Computed values

## scandium platinum carbide (Sc3PtC) [P4/mmm, #123]
r²SCAN results
net magnetic moment: 0.00 μB per atom

## MoAl3 intermetallic [Immm, #71]
r²SCAN results
net magnetic moment: 0.00 μB per atom

## calcium vanadium oxide (CaV2O4) [Fddd, #70]
r²SCAN+U results
net magnetic moment: 0.00 μB per atom

## lithium gold oxide (LiAuO2) [Pmna, #53]
HSE results
net magnetic moment: 0.00 μB per atom

## MgMnCl4 [P2/m]
r²SCAN+U results
net magnetic moment: 0.00 μB per atom

## potassium cobalt arsenide (K2CoAs2) [Cmcm, #63]
r²SCAN+rVV10 results
net magnetic moment: 0.00 μB per atom

## manganese gallium hydride (Mn3GaH) [P4mm, #99]
GGA-PBE results
net magnetic moment: 0.00 μB per atom

## strontium manganese oxide (SrMn3O4) [I-42m, #121]
r²SCAN+U results
remark: the magnetic order is undecided
net magnetic moment: 0.00 μB per atom

## potassium tantalum manganese phosphide (K3TaMn2P4) [Cm, #8]
r²SCAN+rVV10 results
net magnetic moment: 0.00 μB per atom

## cesium mercury iron chloride (Cs2HgFeCl6) [Fm-3m, #225]
r²SCAN+rVV10 results
net magnetic moment: 0.41 μB per atom

## yttrium magnesium hydride (Y3MgH4) [P4/mmm, #123]
r²SCAN results
remark: the magnetic order is undecided
net magnetic moment: 0.03 μB per atom

## Cs4Fe5O10 [I-4]
r²SCAN+U results
net magnetic moment: 0.00 μB per atom

## sodium chromium hydride (NaCrH4) [R3, #146]
r²SCAN results
net magnetic moment: 0.00 μB per atom

## Ti2W3SiC4 [P-6m2]
GGA-PBE results
net magnetic moment: 0.00 μB per atom

## Heusler Co2NbAl [Fm-3m, #225]
GGA-PBE results
net magnetic moment: 0.50 μB per atom
experiment: saturation moment per atom 0.338 μB (at 4.2 or 5 K)

## Hg2IBr [I4mm]
r²SCAN+rVV10 results
net magnetic moment: 0.00 μB per atom

## EuNi4Cu intermetallic [P63/mmc, #194]
r²SCAN results
net magnetic moment: 0.87 μB per atom

## MnZnSi2As4 [I-4, #82]
r²SCAN results
net magnetic moment: 0.00 μB per atom

## ReOsIr intermetallic [Pnma, #62]
GGA-PBE results
net magnetic moment: 0.00 μB per atom

## Ca3Gd2Pb3 [P63/mcm]
r²SCAN+rVV10 results
net magnetic moment: 0.00 μB per atom

## ordered Cs0.5Rb0.5NiF3 [Fm-3m, #225]
r²SCAN+U results
net magnetic moment: 0.00 μB per atom

## ordered Rb1.5Na0.5BeF4 [P-3m1, #164]
GGA-PBE results
net magnetic moment: 0.00 μB per atom

## Ni3In2Pb intermetallic [P6/mmm, #191]
r²SCAN results
net magnetic moment: 0.00 μB per atom

## CaY4Si3O13 [P-6, #174]
r²SCAN results
net magnetic moment: 0.00 μB per atom

## AgAsTeO6 [Imma]
r²SCAN results
net magnetic moment: 0.00 μB per atom

## NaZnP [F-43m]
GGA-PBE results
net magnetic moment: 0.00 μB per atom

## Zr2Nb5Rh6 [R-3m]
r²SCAN results
net magnetic moment: 0.00 μB per atom

## Mn2NBr [R-3m, #166]
r²SCAN+rVV10 results
net magnetic moment: 0.00 μB per atom

## barium chromium fluoride (Ba2CrF6) [Pmmm, #47]
r²SCAN+U results
net magnetic moment: 0.00 μB per atom

## Hf2FeBe3 intermetallic [P63/mmc, #194]
r²SCAN results
net magnetic moment: 0.00 μB per atom

## bismuth aluminum vanadium oxide (Bi2Al2V2O9) [Pbam, #55]
r²SCAN results
remark: the magnetic order is undecided
net magnetic moment: 0.27 μB per atom

## LiZrPdTl intermetallic [F-43m, #216]
r²SCAN+rVV10 results
net magnetic moment: 0.00 μB per atom